{"compound": "P6_3/mmc Zr(10-10) deposited on P4/nmm WO3(001)", "method": "r²SCAN+rVV10", "remark": "this method failed a lab check: work of separation", "W_sep [J/m²]": 3.44}
{"compound": "P6_3mc CdSe(10-10) deposited on R-3m LaCuO2(01-12)", "method": "r²SCAN+rVV10", "W_sep [J/m²]": 0.660, "closest atomic contact across the interface [Å]": 2.22, "interfacial dipole [eV]": 1.19}
{"compound": "P-3m1 MgBe2N2(0001) deposited on F-43m InSb(111)B, lattice match 2", "method": "r²SCAN+rVV10", "W_sep [J/m²]": 0.513, "closest atomic contact across the interface [Å]": 2.15, "interfacial dipole [eV]": -0.489}
{"compound": "P4/mbm Mo3B2(100) on R-3m As(0001), fit 2", "method": "r²SCAN+rVV10", "W_sep [J/m²]": 2.69, "closest atomic contact across the interface [Å]": 2.13, "CPD [eV]": -0.481}